Q: What does DFT (r2SCAN) give for Hf<sub>6</sub>VSb<sub>2</sub> (No. 189)?
A: The ΔH<sub>f</sub> is -0.37 eV/atom.